Calculated properties

H₄Al₂Si₂O₉ (space group P1), free-standing 2D crystal, 1-layer slab | HSE06+D3 (remark: doubtful) | EA 3.75 eV
AlP (space group P4₂/mnm), (001) facet, t_film = 15.6 Å | HISS | EA 3.51 eV
alpha-PbO2-type SnO2 (space group Pbcn), (110) surface, 11.0 Å film | r2SCAN+D3(BJ)-ATM | EA 5.69 eV [experiment: SnO2 (P42/mnm): electron affinity = 4.8 eV]
KAs (space group P2₁2₁2₁), (001) facet, t_film = 5.8 Å | HSE | EA 0.95 eV
HfGeN₂O (space group Cc), (010) facet, t_film = 6.2 Å | DFT-LDA (remark: doubtful: the cells may differ in a second way, such as a distortion that only some of them made, so their differences needn't come from the stated change) | EA 3.77 eV
YScCS (space group R3m), (112̄0) facet, t_film = 5.3 Å | EV93 | EA 2.53 eV
pyrite-type SnN₂, (001) facet, t_film = 7.6 Å | HSE | EA 3.45 eV
ordered InTe₀.₅Se₀.₅, neutral Te(Se) defect in a sheet, 36-atom supercell | HSE (remark: doubtful) | EA 4.12 eV